First-principles data

Compound & Case & Method & Remark & Result \\
\hline
gaseous BMe2(dmae) & dmae: 2-dimethylaminoethoxo & PBE0-D3(BJ) & - & permanent electric dipole moment 4.86 D; E_HOMO -6.48 eV; computed frontier orbital energy gap 6.10 eV; zero point energy 592.0 kJ mol⁻¹; entropy at 298 K and standard pressure 412 J/(mol K); harmonic wavenumber of the strongest infrared band 1168 cm^-1 \\
an isolated pair of neutral Cl and Ru atoms & lowest electronic state found, positive if the Ru end is positive & scalar-relativistic r²SCAN & - & dipole at 0.6 Å internuclear separation 1.53 D; dipole at 0.7 Å internuclear separation 2.48 D; dipole at 0.8 Å internuclear separation 3.40 D; dipole at 0.9 Å internuclear separation 3.27 D; dipole at 1 Å internuclear separation -0.52 D; dipole at 1.1 Å internuclear separation 0.52 D \\
gaseous SnCl4(OH2) & name: aquatetrachlorotin & ωB97M-V without VV10//ωB97X-D3(BJ) & - & permanent electric dipole moment 4.06 D \\
gaseous HfH(NMe2) & name: (dimethylamido)hydridohafnium & ωB97M-V without VV10//ωB97X-D3(BJ) & the spin-orbit correction may lower a closed shell slightly too much & permanent electric dipole moment 2.42 D \\
an isolated pair of neutral Li and V atoms & lowest electronic state found, positive if the V end is positive & scalar-relativistic r²SCAN & - & dipole at 0.7 Å internuclear separation 2.87 D; dipole at 0.8 Å internuclear separation 2.78 D; dipole at 0.9 Å internuclear separation 2.45 D; dipole at 1 Å internuclear separation 2.00 D; dipole at 1.1 Å internuclear separation 1.78 D; dipole at 1.2 Å internuclear separation 1.39 D \\
gaseous [Ga(SiH3)3]2 & - & PBE0-D3(BJ) & - & permanent electric dipole moment 0.22 D; E_HOMO -7.20 eV; computed frontier orbital energy gap 5.05 eV; zero point energy 388.3 kJ mol⁻¹; entropy at 298 K and standard pressure 645 J/(mol K); harmonic wavenumber of the strongest infrared band 846 cm^-1 \\
gaseous IrCl & - & PBE0-D3(BJ) & spin-orbit coupling is treated only roughly & permanent electric dipole moment 2.89 D; E_HOMO -6.76 eV; computed frontier orbital energy gap 3.25 eV; zero point energy 2.4 kJ mol⁻¹; entropy at 298 K and standard pressure 256 J/(mol K); harmonic wavenumber of the strongest infrared band 406 cm^-1 \\
gaseous RuH(Me-amd)2(SiH3)(CO) & Me-amd: N,N'-dimethylacetamidinate & ωB97X-D3(BJ) & a species has a lower, rearranged form & magnitude of the dipole moment 5.69 D \\
gaseous AuMe(PMe3) & name: methyl(trimethylphosphine)gold & ωB97M-V without VV10//ωB97X-D3(BJ) & - & permanent electric dipole moment 6.11 D \\
gaseous WI2 & name: tungsten diiodide & ωB97M-V without VV10//ωB97X-D3(BJ) & - & permanent electric dipole moment 1.42 D \\
isolated neutral Sn–Lu diatomic system & lowest-energy state found, μ > 0 for Lu(δ+) polarity & scalar-relativistic r²SCAN & - & dipole at 2.6 Å internuclear separation 2.54 D \\
an isolated pair of neutral H and Nb atoms & lowest electronic state found, positive if the Nb end is positive & scalar-relativistic r²SCAN & - & dipole at 0.25 Å internuclear separation 0.05 D; dipole at 0.3 Å internuclear separation 0.10 D; dipole at 0.35 Å internuclear separation 0.15 D; dipole at 0.4 Å internuclear separation 0.26 D; dipole at 0.45 Å internuclear separation 0.26 D; dipole at 0.5 Å internuclear separation 0.29 D \\
gaseous MoCl2Br3 & name: tribromodichloromolybdenum & ωB97M-V without VV10//ωB97X-D3(BJ) & - & permanent electric dipole moment 1.52 D \\
gaseous P(NMe2)3 & name: tris(dimethylamino)phosphine & ωB97M-V without VV10//ωB97X-D3(BJ) & - & permanent electric dipole moment 1.09 D \\
gaseous BMe(NMe3) & name: methyl(trimethylamine)boron & ωB97M-V without VV10//ωB97X-D3(BJ) & - & permanent electric dipole moment 5.76 D \\
gaseous Ir(EtCp)(SiH3)2 & - & ωB97X-D3(BJ) & - & magnitude of the dipole moment 5.20 D \\
gaseous Zn(tmeda)(C8H4F3O2S)2 (C8H4F3O2S has SMILES O=C(C=C([O-])C(F)(F)F)c1cccs1) & from the crystal with space group P21/c, 4 formula units per primitive cell & rev-vdW-DF2 & - & dipole moment magnitude 0.71 D; lowest harmonic vibrational frequency 8 cm^-1; mean bond length ⟨d(Zn–O)⟩ 2.095 angstrom; mean bond length ⟨d(Zn–N)⟩ 2.196 angstrom \\
isolated neutral Li–Y diatomic system & lowest-energy state found, μ > 0 for Y(δ+) polarity & scalar-relativistic r²SCAN & - & dipole at 0.35 Å internuclear separation 0.31 D; dipole at 0.4 Å internuclear separation 0.29 D; dipole at 0.45 Å internuclear separation -0.03 D; dipole at 0.5 Å internuclear separation 0.18 D; dipole at 0.6 Å internuclear separation 2.05 D; dipole at 0.7 Å internuclear separation 2.81 D \\
isolated neutral Ti–Zn diatomic system & lowest-energy state found, μ > 0 for Zn(δ+) polarity & scalar-relativistic r²SCAN & - & dipole at 0.5 Å internuclear separation -3.41 D; dipole at 0.6 Å internuclear separation -3.02 D; dipole at 0.7 Å internuclear separation -3.85 D; dipole at 0.8 Å internuclear separation -4.53 D; dipole at 0.9 Å internuclear separation -5.09 D; dipole at 1 Å internuclear separation -5.40 D \\
gaseous Pt(SiH3)2(CH3)2 & - & ωB97X-D3(BJ) & a species has a lower, rearranged form & magnitude of the dipole moment 1.86 D \\
isolated neutral Br–Au diatomic system & lowest-energy state found, μ > 0 for Au(δ+) polarity & scalar-relativistic r²SCAN & - & dipole at 0.35 Å internuclear separation -3.62 D; dipole at 0.4 Å internuclear separation -3.89 D; dipole at 0.45 Å internuclear separation -1.47 D; dipole at 0.5 Å internuclear separation 2.32 D; dipole at 0.6 Å internuclear separation 3.32 D; dipole at 0.7 Å internuclear separation 1.67 D \\
gaseous Te(SiMe3)Cl & name: chloro(trimethylsilyl)tellurium & ωB97M-V without VV10//ωB97X-D3(BJ) & - & permanent electric dipole moment 3.18 D \\
isolated neutral Al–Ca diatomic system & lowest-energy state found, μ > 0 for Ca(δ+) polarity & scalar-relativistic r²SCAN & - & dipole at 1 Å internuclear separation 4.37 D; dipole at 1.1 Å internuclear separation 4.35 D; dipole at 1.2 Å internuclear separation 5.22 D; dipole at 1.3 Å internuclear separation 5.66 D; dipole at 1.4 Å internuclear separation 6.04 D; dipole at 1.5 Å internuclear separation 6.37 D \\
isolated neutral Ti–Rb diatomic system & lowest-energy state found, μ > 0 for Rb(δ+) polarity & scalar-relativistic r²SCAN & - & dipole at 0.25 Å internuclear separation 0.91 D; dipole at 0.3 Å internuclear separation 1.11 D; dipole at 0.35 Å internuclear separation 2.30 D; dipole at 0.4 Å internuclear separation 2.08 D; dipole at 0.45 Å internuclear separation 2.18 D; dipole at 0.5 Å internuclear separation 2.31 D \\